Simulation summary

crystal, symmetry, functional, computed least direct gap [eV], computed band gap with spin-orbit coupling [eV]
Ca3B2N4, C2/m, hybrid DFT (HSE06), 4.39, 3.91